Simulation summary

Compound; Space group; Theory; Energy of mixing from NiSi2 and RuSi2 in the Fm-3m structure [meV/atom]
NiRuSi4; P4/mmm; PET-OMat-S (machine-learned potential); -32.42
cubic Ru₃NiSi₈; Pm3̄m; PBE; -38.05